Calculations on gaseous Fe(C6H6)(C4H6)⁺ (doublet, cation of: (benzene)(butadiene)iron) with B2GP-PLYP-D3(BJ)//ωB97X-D3(BJ) (remark: spin-contaminated) yield an electronic energy of the quartet relative to the doublet of 0.07 eV.